DFT results

Compound	Space group	Theory	Remark	Density of states within about 0.4 eV of the Fermi level [states/eV per atom]
NbW3S6Se2	Imm2, no. 44	rev-vdW-DF2	doubtful	0.280